Computed values

- Cs₃Sr(AsO₄)₂ [C2/m, no. 12]: r²SCAN nearest neighbours (As–O) 1.69 Å, nearest neighbours (Sr–O) 2.49 Å, nearest neighbours (Cs–O) 2.96 Å
- KNaIn₂Br₆ [R3, no. 146]: r²SCAN+rVV10 quadrupole coupling size (Na) 0.260 MHz, highest NQR line (Na) 0.130 MHz
- hexagonal potassium antimonide: r²SCAN+rVV10 shear modulus 7.7 GPa, Young's modulus 19.5 GPa, Poisson ratio 0.27, density 2.36 g/cm³, hydrostatic bulk modulus 13.9 GPa, universal anisotropy index 0.73; vs measured: density 2.35 g/cm³ (hexagonal, calculated from crystal structure)
- Mg4Pt2GaGe [P-6m2]: r²SCAN volume 17.6 Å³/atom
- Sr₃Pd₂Sn₇ [Cmmm, no. 65]: r²SCAN reflectance (450 nm) 50 %, reflectance (550 nm) 55 %, reflectance (633 nm) 58 %, reflectance (650 nm) 59 %
- SrGeS₂ [Pmc2₁, no. 26]: r²SCAN shifted to the HSE06 gap refractive index at long wavelengths 2.82, electronic permittivity 7.94, refractive index at 589 nm 3.08, birefringence at long wavelengths 0.527, birefringence at 589 nm 1.007, onset of direct absorption at 1 per μm 1.41 eV
- Sr2Mg2Zn15 [R-3m]: r²SCAN volume 17.1 Å³/atom
- LiTi₃O₆ [Cm, no. 8]: r²SCAN+U mean electron effective mass 4.00 m_e